First-principles data

DFT (r2SCAN) predicts that Ca3BiO3Cl3 in Pnma, #62 has a bulk elastic modulus of 43 GPa.